{"compound": "(110) BaPPd surface", "space_group": "I41md", "system": "film 12.4 angstroms in thickness", "method": "r2SCAN", "mean density of states in a window of roughly ±0.2 eV centred on E_F [states/eV per atom]": 0.533}
{"compound": "Y3Co2Sn3", "space_group": "C2/m", "system": "(010) surface, 10.8 Å film", "method": "SG4", "mean density of states in a window of roughly ±0.2 eV centred on E_F [states/eV per atom]": 0.943}
{"compound": "Cu3Au-type InPt3", "method": "r2SCAN+D3(BJ)+SOC", "mean density of states in a window of roughly ±0.2 eV centred on E_F [states/eV per atom]": 0.683, "mean Fermi speed [10⁵ m/s]": 3.642}
{"compound": "Au2CuSn4", "space_group": "C2/m", "system": "(110) surface, 11.6 Å film", "method": "HSE06", "mean density of states in a window of roughly ±0.2 eV centred on E_F [states/eV per atom]": 0.346}
{"compound": "(100) ScSnZn surface", "space_group": "Pnma", "system": "film 13.3 angstroms in thickness", "method": "PBEsol", "mean density of states in a window of roughly ±0.2 eV centred on E_F [states/eV per atom]": 0.586}
{"compound": "(100) MoTa3 surface", "space_group": "I4/mmm", "system": "film 4.6 angstroms in thickness", "method": "r2SCAN", "mean density of states in a window of roughly ±0.2 eV centred on E_F [states/eV per atom]": 1.326}
{"compound": "(110) AlNbRh2 surface", "space_group": "P4/mmm", "system": "film 6.1 angstroms in thickness", "method": "LDA", "mean density of states in a window of roughly ±0.2 eV centred on E_F [states/eV per atom]": 0.678}
{"compound": "Mg4Sr", "space_group": "I4/m", "method": "PBEsol", "mean density of states in a window of roughly ±0.2 eV centred on E_F [states/eV per atom]": 0.496}
{"compound": "(10-10) Rh2Sr surface", "space_group": "P63/mmc", "system": "film 4.7 angstroms in thickness", "method": "HSE06", "mean density of states in a window of roughly ±0.2 eV centred on E_F [states/eV per atom]": 0.573}
{"compound": "(10-10) AlCu2Hf surface", "space_group": "P63/mmc", "system": "film 3.6 angstroms in thickness", "method": "r2SCAN", "mean density of states in a window of roughly ±0.2 eV centred on E_F [states/eV per atom]": 0.816}
{"compound": "(110) Co4Ir3Pt surface", "space_group": "P4mm", "system": "film 5.6 angstroms in thickness", "method": "r2SCAN", "mean density of states in a window of roughly ±0.2 eV centred on E_F [states/eV per atom]": 0.964, "degree of spin polarisation around E_F [%]": -29.17, "maximum local spin moment [μB]": 2.196}
{"compound": "(10-10) Mg6Sn3Sr2 surface", "space_group": "P-62m", "system": "film 14.9 angstroms in thickness", "method": "HSE06", "mean density of states in a window of roughly ±0.2 eV centred on E_F [states/eV per atom]": 0.249}
{"compound": "(100) AgAuZr6 surface", "space_group": "I4/mmm", "system": "film 11.2 angstroms in thickness", "method": "GAM", "mean density of states in a window of roughly ±0.2 eV centred on E_F [states/eV per atom]": 1.390}
{"compound": "(110) MoPtRh surface", "space_group": "I4mm", "system": "film 9.7 angstroms in thickness", "method": "HSE06", "mean density of states in a window of roughly ±0.2 eV centred on E_F [states/eV per atom]": 0.823}
{"compound": "Nb2PtS4Se2", "space_group": "C2/m", "system": "nanosheet, 1-layer", "method": "PBEsol", "mean density of states in a window of roughly ±0.2 eV centred on E_F [states/eV per atom]": 0.189}
{"compound": "Co9Nb2Ta", "system": "(0001) slab, ca. 12 Å thick, in the ordered crystal's own setting, outermost Co sites occupied by Pt", "method": "HSE06", "mean density of states in a window of roughly ±0.2 eV centred on E_F [states/eV per atom]": 0.293, "degree of spin polarisation around E_F [%]": -17.54, "maximum local spin moment [μB]": 1.445}
{"compound": "(100) Ag3Sn surface", "space_group": "I4/mmm", "system": "film 4.2 angstroms in thickness", "method": "r2SCAN+D3(BJ)-ATM", "remark": "doubtful: the k-mesh, or the interpolation on it, may be too coarse", "mean density of states in a window of roughly ±0.2 eV centred on E_F [states/eV per atom]": 0.458}
{"compound": "Ga5Ti4V", "space_group": "P4/mmm", "method": "r2SCAN+D3(BJ)-ATM", "mean density of states in a window of roughly ±0.2 eV centred on E_F [states/eV per atom]": 0.614}
{"compound": "HfNTa", "space_group": "P4/nmm", "method": "r2SCAN", "mean density of states in a window of roughly ±0.2 eV centred on E_F [states/eV per atom]": 0.438}
{"compound": "(101) Co2InNb2 surface", "space_group": "P4/mbm", "system": "film 7.0 angstroms in thickness", "method": "BLYP", "mean density of states in a window of roughly ±0.2 eV centred on E_F [states/eV per atom]": 1.021}
{"compound": "Cr3CN", "space_group": "Cmcm", "system": "(110) surface, 10.5 Å film", "method": "PBEsol", "mean density of states in a window of roughly ±0.2 eV centred on E_F [states/eV per atom]": 0.917}
{"compound": "MnS4Ti", "space_group": "P2/m", "method": "PBEsol+SOC", "mean density of states in a window of roughly ±0.2 eV centred on E_F [states/eV per atom]": 0.223, "maximum local spin moment [μB]": 2.757, "max. abs. orbital moment on a single atom [μB]": 0.003}
{"compound": "(110) AgRhTi4 surface", "space_group": "P4/mmm", "system": "film 8.5 angstroms in thickness", "method": "r2SCAN+rVV10", "mean density of states in a window of roughly ±0.2 eV centred on E_F [states/eV per atom]": 1.102}
{"compound": "(001) Se4Ti5 surface", "space_group": "I4/m", "system": "film 5.1 angstroms in thickness", "method": "BEEF-vdW", "mean density of states in a window of roughly ±0.2 eV centred on E_F [states/eV per atom]": 0.936}
{"compound": "(100) Ba2InMg6 surface", "space_group": "C2/m", "system": "film 15.9 angstroms in thickness", "method": "PBEsol", "remark": "doubtful", "mean density of states in a window of roughly ±0.2 eV centred on E_F [states/eV per atom]": 0.624}
{"compound": "In3Zn2", "space_group": "P4/mbm", "method": "r2SCAN", "mean density of states in a window of roughly ±0.2 eV centred on E_F [states/eV per atom]": 0.387}
{"compound": "(110) Al2Rh3W surface", "space_group": "P4/mmm", "system": "film 12.1 angstroms in thickness", "method": "HSE06", "mean density of states in a window of roughly ±0.2 eV centred on E_F [states/eV per atom]": 0.228}
{"compound": "(100) Cu2Y3 surface", "space_group": "Cmmm", "system": "film 8.9 angstroms in thickness", "method": "LDA", "mean density of states in a window of roughly ±0.2 eV centred on E_F [states/eV per atom]": 1.306}
{"compound": "(11-20) HfP2Y surface", "space_group": "R-3m", "system": "film 3.8 angstroms in thickness", "method": "mBEEF", "remark": "doubtful", "mean density of states in a window of roughly ±0.2 eV centred on E_F [states/eV per atom]": 0.485}
{"compound": "GeLa3N", "space_group": "P4/mbm", "method": "PBEsol", "mean density of states in a window of roughly ±0.2 eV centred on E_F [states/eV per atom]": 0.708, "G_Hill [GPa]": 33.79, "Young's modulus E in the Hill approximation [GPa]": 88.61, "elastic constant C11 [GPa]": 115.9, "elastic constant C12 [GPa]": 54.87, "elastic constant C13 [GPa]": 58.58}
{"compound": "Hf3Ru2Ni", "space_group": "P4/mmm", "system": "(110) surface, 4.5 Å film", "method": "optPBE-vdW", "mean density of states in a window of roughly ±0.2 eV centred on E_F [states/eV per atom]": 0.616}
{"compound": "Pd2Si2Y", "system": "(100) slab, around 8 angstroms thick, outermost palladium swapped out for platinum", "method": "HSE06", "mean density of states in a window of roughly ±0.2 eV centred on E_F [states/eV per atom]": 0.358}